HSE06 run on 4H-silicon carbide (P63mc), Sc_{Si}-O_{i} associate, 4H polytype, charge 0, spin 1/2, on the quasi-cubic site of Si, about Cs symmetry, nucleus: Sc with 1 O at 2.03 Å and 5 C at 2.08 to 2.77 Å, part of the defect, 2.42 Å from the atom with the most spin (remark: transition-metal guests' couplings missed their lab check) finished: isotropic ⁴⁵Sc hyperfine coupling a = -24.0 MHz, axial ⁴⁵Sc hyperfine coupling b (A∥ = a + 2b) = 5.49 MHz
PBEsol on HSE06 geometries run on HfZrO4 (HZO) (Pc), La_{Hf}-Sc_{Hf} associate, polar orthorhombic phase, Hf and Zr in alternate (001) planes, charge -1, spin 1/2, about C1 symmetry, nucleus: Sc with 7 O at 2.06 to 2.31 Å, part of the defect, 2.1 Å from the atom with the most spin (remark: transition-metal guests' couplings missed their lab check; this charge is never the stable one) finished: isotropic ⁴⁵Sc hyperfine coupling a = -11.9 MHz, axial ⁴⁵Sc hyperfine coupling b (A∥ = a + 2b) = 1.07 MHz